Computed values

Compound & System & Method & Remark & Result \\
\hline
amorphous 2:1:3 indium-gallium-zinc oxide & Zn atom (bonded to 4 O; 3.88 Å from the defect) at an O vacancy (charge 0; the missing O was bonded to 1 Ga and 2 Zn; nearest metals Ga at 1.4 Å, Zn at 1.5 Å, Zn at 2.1 Å, Zn at 3.1 Å and In at 3.5 Å) & r2SCAN & such values missed their lab check; a learned potential made the glass & ⁶⁷Zn quadrupole coupling C_Q (eQV_zz/h) 13.7 MHz; asymmetry parameter η of the electric field gradient tensor 0.77 \\
amorphous 5:1:3 indium-gallium-zinc oxide & Zn atom (bonded to 4 O; 2.56 Å from the defect) at interstitial H (charge -1; as a hydroxyl; nearest metals Zn at 2.6 Å, Zn at 2.6 Å, In at 2.6 Å, In at 2.6 Å and Ga at 2.7 Å) & LAK on r²SCAN geometries & such values missed their lab check; a learned potential made the glass; metals trap two of the electrons, and in HSE06 such forms are almost never as stable as charge +1; includes a lasting rearrangement of the glass & ⁶⁷Zn quadrupole coupling C_Q (eQV_zz/h) -19.6 MHz \\
amorphous InGaZnO$_4$ quenched at 3 K/ps & Zn atom (bonded to 4 O; 2.89 Å from the defect) at an O vacancy (charge +2; the missing O was bonded to 1 In and 1 Ga; nearest metals In at 2.3 Å, Zn at 2.9 Å, Ga at 3.1 Å, In at 3.2 Å and In at 3.3 Å) & r2SCAN & such values missed their lab check; a learned potential made the glass; includes a lasting rearrangement of the glass & ⁶⁷Zn quadrupole coupling C_Q (eQV_zz/h) -17.2 MHz; asymmetry parameter η of the electric field gradient tensor 0.72 \\
amorphous In-Zn oxide (In:Zn = 2:1) & Zn atom (bonded to 4 O; to 5 O without the defect; 3.98 Å from the defect) at interstitial H (charge -1; as a hydroxyl; nearest metals In at 2.4 Å, In at 2.7 Å, In at 2.7 Å, In at 3.3 Å and In at 3.4 Å) & r2SCAN & such values missed their lab check; a learned potential made the glass; it may ionize in a larger cell; metals trap two of the electrons, and in HSE06 such forms are almost never as stable as charge +1; the sign means little, as η is near 1 & ⁶⁷Zn quadrupole coupling C_Q (eQV_zz/h) -30.2 MHz; asymmetry parameter η of the electric field gradient tensor 0.96 \\
amorphous GaZnO_x (Ga/Zn = 1/2) & Zn atom (neighbours O at 1.89, 1.90 and 1.95 Å; nearest metal Zn at 2.83 Å; 2.84 Å from the defect) at an O vacancy (charge +2; the missing O was bonded to 4 Zn; nearest metals Zn at 2.2 Å, Zn at 2.6 Å, Zn at 2.8 Å, Ga at 3.1 Å and Zn at 3.3 Å) & r2SCAN & such values missed their lab check; a learned potential made the glass; includes a lasting rearrangement of the glass & ⁶⁷Zn quadrupole coupling C_Q (eQV_zz/h) 44.8 MHz; asymmetry parameter η of the electric field gradient tensor 0.21 \\
amorphous In-Zn oxide (In:Zn = 1:5) & Zn atom (bonded to 5 O at 2.00 to 2.40 Å), defect-free, quenched sample 5 & r²SCAN with semicore states & such values missed their lab check; a learned potential made the glass & ⁶⁷Zn quadrupole coupling C_Q (eQV_zz/h) -11.8 MHz \\
amorphous GaZnO_x (Ga/Zn = 1/1) & Zn atom (bonded to 4 O; 3.33 Å from the defect) at interstitial H (charge -1; as a hydroxyl; nearest metals Zn at 2.3 Å, Zn at 2.4 Å, Ga at 2.6 Å, Zn at 2.9 Å and Ga at 2.9 Å) & HSE06 on r²SCAN geometries & such values missed their lab check; a learned potential made the glass; metals trap two of the electrons; includes a lasting rearrangement of the glass & ⁶⁷Zn quadrupole coupling C_Q (eQV_zz/h) 37.4 MHz \\
amorphous Ga-Zn oxide (Ga:Zn = 1:5) & Zn atom (bonded to 4 O; 3.63 Å from the defect) at an O vacancy holding one H (charge +1; as H on metal; the missing O was bonded to 1 Ga and 2 Zn; nearest metals Zn at 1.7 Å, Zn at 1.8 Å, Ga at 2.9 Å, Zn at 3.0 Å and Zn at 3.5 Å) & HSE06 on r²SCAN geometries & such values missed their lab check; a learned potential made the glass & ⁶⁷Zn quadrupole coupling C_Q (eQV_zz/h) -26.6 MHz \\
amorphous 3:2:1 indium-gallium-zinc oxide & Zn atom (bonded to 4 O; 2.76 Å from the defect) at an O vacancy holding one H (charge -1; as H on metal; the missing O was bonded to 2 In and 2 Ga; nearest metals Ga at 1.6 Å, In at 2.1 Å, Ga at 2.2 Å, In at 2.8 Å and Zn at 3.4 Å) & LAK on r²SCAN geometries & such values missed their lab check; a learned potential made the glass; it may ionize in a larger cell; metals trap two of the electrons, and in HSE06 such forms are almost never as stable as charge +1 & ⁶⁷Zn quadrupole coupling C_Q (eQV_zz/h) 11.1 MHz \\
amorphous In-Zn oxide (In:Zn = 1:3) & Zn atom (bonded to 3 O; to 4 O without the defect; 1.55 Å from the defect) at an O vacancy (charge 0; the missing O was bonded to 1 In and 3 Zn; nearest metals Zn at 1.6 Å, Zn at 1.8 Å, Zn at 1.8 Å, In at 2.6 Å and Zn at 3.1 Å) & HSE06 on r²SCAN geometries & such values missed their lab check; a learned potential made the glass & ⁶⁷Zn quadrupole coupling C_Q (eQV_zz/h) 13.9 MHz \\
amorphous Ga-Zn oxide (Ga:Zn = 2:1) & Zn atom (bonded to 4 O; 3.18 Å from the defect) at an O vacancy holding one H (charge +1; as H on metal; the missing O was bonded to 2 Ga and 1 Zn; nearest metals Ga at 2.1 Å, Zn at 2.4 Å, Ga at 2.5 Å, Ga at 2.6 Å and Zn at 3.2 Å) & HSE06 on r²SCAN geometries & such values missed their lab check; a learned potential made the glass & ⁶⁷Zn quadrupole coupling C_Q (eQV_zz/h) -15.9 MHz \\
amorphous GaZnO_x (Ga/Zn = 5/1) & Zn atom (bonded to 4 O at 1.92 to 1.99 Å), defect-free quenched configuration #6 & r²SCAN with semicore states & such values missed their lab check; a learned potential made the glass & ⁶⁷Zn quadrupole coupling C_Q (eQV_zz/h) -15.2 MHz \\
amorphous 2:1:2 indium-gallium-zinc oxide & Zn atom (bonded to 4 O; 2.40 Å from the defect) at an O vacancy holding two H (charge +2; as one H on metal and a hydroxyl; the missing O was bonded to 3 In and 1 Zn; nearest metals Zn at 1.9 Å, In at 2.1 Å, In at 2.2 Å, Ga at 3.7 Å and In at 3.8 Å) & HSE06 on r²SCAN geometries & such values missed their lab check; a learned potential made the glass; the sign means little, as η is near 1 & ⁶⁷Zn quadrupole coupling C_Q (eQV_zz/h) -4.7 MHz \\
amorphous 1:2:1 indium-gallium-zinc oxide & Zn atom (bonded to 4 O; 3.85 Å from the defect) at interstitial H (charge -1; as H on metal; nearest metals Ga at 1.5 Å, Ga at 2.6 Å, Ga at 2.8 Å, Ga at 3.4 Å and Zn at 3.4 Å) & LAK on r²SCAN geometries & such values missed their lab check; a learned potential made the glass; usually not the lowest form at this charge; includes a lasting rearrangement of the glass & ⁶⁷Zn quadrupole coupling C_Q (eQV_zz/h) 35.8 MHz \\
amorphous 1:3:6 indium-gallium-zinc oxide & Zn atom (bonded to 4 O at 1.84 to 2.24 Å), defect-free quenched configuration #8 & LAK on r²SCAN geometries & such values missed their lab check; a learned potential made the glass & ⁶⁷Zn quadrupole coupling C_Q (eQV_zz/h) -37.3 MHz \\
amorphous 2:3:1 indium-gallium-zinc oxide & Zn atom (neighbours O at 1.90, 1.92, 2.01 and 2.08 Å; nearest metal Ga at 3.01 Å; 2.35 Å from the defect) at an O vacancy (charge +2; the missing O was bonded to 2 In, 1 Ga and 1 Zn; nearest metals In at 2.3 Å, Zn at 2.3 Å, In at 2.9 Å, Ga at 2.9 Å and Ga at 3.4 Å) & LAK on r²SCAN geometries & such values missed their lab check; a learned potential made the glass & ⁶⁷Zn quadrupole coupling C_Q (eQV_zz/h) 27.1 MHz; asymmetry parameter η of the electric field gradient tensor 0.82 \\
amorphous In-Ga-Zn oxide (In:Ga:Zn = 5:1:6) & Zn atom (bonded to 3 O and 1 H; to 4 O without the defect; 1.75 Å from the defect) at an O vacancy holding one H (charge +1; as H on metal; the missing O was bonded to 4 Zn; nearest metals Zn at 1.9 Å, Zn at 1.9 Å, Zn at 1.9 Å, Zn at 2.2 Å and Ga at 3.4 Å) & r2SCAN & such values missed their lab check; a learned potential made the glass & ⁶⁷Zn quadrupole coupling C_Q (eQV_zz/h) -21.2 MHz; asymmetry parameter η of the electric field gradient tensor 0.41 \\
amorphous InZnO_x (In/Zn = 1/1) & Zn atom (bonded to 4 O at 1.92 to 2.04 Å), defect-free quenched configuration #7 & LAK on r²SCAN geometries & such values missed their lab check; a learned potential made the glass & ⁶⁷Zn quadrupole coupling C_Q (eQV_zz/h) 18.7 MHz \\
amorphous 1:3:2 indium-gallium-zinc oxide & Zn atom (bonded to 4 O; 2.82 Å from the defect) at interstitial H (charge -1; as a hydroxyl; nearest metals Zn at 2.4 Å, Zn at 2.4 Å, Zn at 2.4 Å, Ga at 2.6 Å and In at 2.7 Å) & LAK on r²SCAN geometries & such values missed their lab check; a learned potential made the glass; metals trap two of the electrons, and in HSE06 such forms are almost never as stable as charge +1; includes a lasting rearrangement of the glass & ⁶⁷Zn quadrupole coupling C_Q (eQV_zz/h) 8.9 MHz \\
amorphous 1:1:2 indium-gallium-zinc oxide & Zn atom (bonded to 4 O; 3.20 Å from the defect) at interstitial H (charge -1; as H on metal; nearest metals Zn at 1.8 Å, Zn at 1.8 Å, Zn at 2.5 Å, Zn at 2.7 Å and In at 3.0 Å) & r2SCAN & such values missed their lab check; a learned potential made the glass; usually not the lowest form at this charge & ⁶⁷Zn quadrupole coupling C_Q (eQV_zz/h) 42.4 MHz; asymmetry parameter η of the electric field gradient tensor 0.10 \\
amorphous 3:1:2 indium-gallium-zinc oxide & Zn atom (neighbours O at 1.91, 1.98 and 2.00 Å; H at 1.67 Å; nearest metal Zn at 2.86 Å; 1.67 Å from the defect) at an O vacancy holding one H (charge -1; as H on metal; the missing O was bonded to 1 In and 2 Zn; nearest metals Zn at 1.8 Å, In at 1.9 Å, Zn at 1.9 Å, In at 3.1 Å and Ga at 3.5 Å) & LAK on r²SCAN geometries & such values missed their lab check; a learned potential made the glass; it may ionize in a larger cell; metals trap two of the electrons, and in HSE06 such forms are almost never as stable as charge +1 & ⁶⁷Zn quadrupole coupling C_Q (eQV_zz/h) 26.7 MHz; asymmetry parameter η of the electric field gradient tensor 0.57 \\
amorphous InZnO_x (In/Zn = 5/1) & Zn atom (bonded to 5 O; 3.97 Å from the defect) at interstitial H (charge +1; as a hydroxyl; nearest metals Zn at 2.3 Å, Zn at 2.3 Å, In at 2.5 Å, In at 2.6 Å and In at 2.7 Å) & r2SCAN & such values missed their lab check; a learned potential made the glass & ⁶⁷Zn quadrupole coupling C_Q (eQV_zz/h) -20.6 MHz; asymmetry parameter η of the electric field gradient tensor 0.25 \\
amorphous InZnO_x (In/Zn = 1/2) & Zn atom (bonded to 5 O; to 4 O without the defect; 2.56 Å from the defect) at an O vacancy holding one H (charge +1; as H on metal; the missing O was bonded to 2 In and 2 Zn; nearest metals Zn at 1.9 Å, In at 2.3 Å, Zn at 2.6 Å, In at 2.7 Å and Zn at 3.1 Å) & LAK on r²SCAN geometries & such values missed their lab check; a learned potential made the glass & ⁶⁷Zn quadrupole coupling C_Q (eQV_zz/h) -24.9 MHz \\